Q: What does r²SCAN give for Pb₂O₃ (dilead trioxide) [No. 14] (4 GPa)?
A: The lowest zone-center optical phonon frequency (negative if imaginary) is 45.25 cm^-1, the mean electronic dielectric constant ε∞ is 6.647 and the direction-averaged n(0) is 2.578.

Q: What does HSE give for Sr4Au2AsP [P2/m] (on the lattice of Ba4Au2AsP)?
A: The calculated minimum vertical band gap is 1.246 eV.